Computed values

formula; symmetry; case; method; remark; electron affinity [eV]; expt.
GaAl4P3As2; Imm2; (100) surface, 4.0 Å film; HSE06@PBE; -; 3.44; -
orthorhombic tridymite (SiO2); C2221, orthorhombic; (110)-oriented surface, 13.1 Å thick layer; DFT-PBEsol; -; 5.04; SiO2 (amorphous): electron affinity = 0.9 eV (300 K, approximate)
Pb2O3; Cmcm, orthorhombic; (010)-oriented surface, 16.6 Å thick layer; DFT-PBEsol; -; 4.16; -
bulk Janus 3R-MoSSe; -; 2D sheet, number of layers: 2; DFT-r2SCAN; doubtful; 5.04; -
Bi3SbSeTe5; Cm, monoclinic; (010)-oriented surface, 6.5 Å thick layer; DFT-PBE; doubtful: the cell's symmetry or starting geometry may have kept it from a lower structure; 3.86; -
ordered W0.5Mo0.5SSe; Cm, monoclinic; 2D sheet, number of layers: 2; PBE+D3(BJ); -; 4.03; -
YZnAsO; P4/nmm; (100) surface, 7.9 Å film; DFT-PBE; -; 2.68; -
ordered Hf0.5Ti0.5SiTe4; -; 2D sheet; DFT-r2SCAN; -; 4.07; -